| compound | symmetry | case | functional | DOS near E_F (about ±0.2 eV) [states/eV per atom] |
|---|---|---|---|---|
| monoclinic TaPtS2Se2 | Cm | two-dimensional (2D) nanosheet, thickness of 3 layers | r²SCAN | 0.582 |